Calculated properties

formula	space group	system	method	result
SnAu2Ba2	Immm	(100) facet, t_film = 4.8 Å	DFT-r2SCAN	surface energy per unit area 0.54 J m⁻²
Hf2N	P-3m1	-	DFT-r2SCAN	mean atomic volume 15.5 A^3/atom